{"formula": "atomic Cl adsorbed on Ni-terminated δ-Ni2Si(100) (axes b < a < c) precovered with 5.7 Cl per nm²", "case": "1.05 nm² cell", "xc": "optB88-vdW//rev-vdW-DF2", "remark": "the same calculation in rev-vdW-DF2 missed its lab check on clean surfaces", "E_ads (negative if bound) [eV]": -3.17, "ΔE_ads relative to the clean surface (positive = weaker adsorption) [eV]": 0.33}
{"formula": "Mo(N(CH3)2)4 adsorbed on the (321) face of molybdenum precovered with 10.8 oxygen atoms per square nanometre", "case": "A = 1.67 nm²", "xc": "r2SCAN+rVV10//rev-vdW-DF2", "remark": "the same calculation in rev-vdW-DF2 missed its lab check on clean surfaces; the layer rearranges into a higher form than its reference, and a lower one may exist", "E_ads (negative if bound) [eV]": -3.51}
{"formula": "Mo(CO)6 at the H-terminated 4H-SiC(0001) surface, one H atom per topmost Si", "case": "coverage 1.02 × 10¹⁴ cm⁻², molecular state", "xc": "rev-vdW-DF2//r2SCAN+rVV10", "remark": "not checked against measurements", "adsorption energy E_ads (negative = exothermic) [eV]": -0.27}
{"formula": "adsorbed Ru(CO)5 on the aluminum-terminated (100) surface of RuAl already bearing 6.2 CH3 per square nanometer", "case": "A = 1.61 nm²", "xc": "optB88-vdW//rev-vdW-DF2", "remark": "the same calculation in rev-vdW-DF2 missed its lab check on clean surfaces", "E_ads (negative if bound) [eV]": -0.84, "ΔE_ads relative to the clean surface (positive = weaker adsorption) [eV]": 1.32}
{"formula": "CH4 adsorbed on the (10-10) face of β-Si3N4 carrying 4.5 × 10¹⁴ cm⁻² NH2 and 4.5 × 10¹⁴ cm⁻² NH", "case": "coverage 0.76 × 10¹⁴ cm⁻², molecular state", "xc": "RPBE-D3//r2SCAN+rVV10", "remark": "not checked against measurements", "adsorption energy E_ads (negative = exothermic) [eV]": -0.23}
{"formula": "RuF5 adsorbed on Ru(0001) with an O precoverage of 9.8 nm⁻²", "case": "A = 1.02 nm²", "xc": "optB88-vdW//rev-vdW-DF2", "remark": "the same calculation in rev-vdW-DF2 missed its lab check on clean surfaces", "E_ads (negative if bound) [eV]": -2.29}
{"formula": "RuO4 adsorbed on hydroxylated β-Ga2O3(010) with 5.8 terminal OH and 5.8 bridging OH per nm²", "case": "coverage 0.73 × 10¹⁴ cm⁻², molecular state", "xc": "ωB97M-V//r2SCAN+rVV10", "remark": "not checked against measurements", "adsorption energy E_ads (negative = exothermic) [eV]": -0.62}
{"formula": "Ni(EtCp)2 adsorbed on Al/Ni-terminated NiAl(110) precovered with 4.9 C2H5 per nm²", "case": "1.64 nm² cell", "xc": "RPBE//rev-vdW-DF2", "remark": "the same calculation in rev-vdW-DF2 missed its lab check on clean surfaces", "E_ads (negative if bound) [eV]": 0.64, "ΔE_ads relative to the clean surface (positive = weaker adsorption) [eV]": 0.47}